DFT results

| Formula | Symmetry | System | Theory | Computed electronic gap between occupied and empty levels [eV] |
|---|---|---|---|---|
| ordered HgTe0.75Se0.25 | #215 | arsenic-for-selenium substitution, 1-in-4 replacement | DFT (PBEsol) | 0.000 |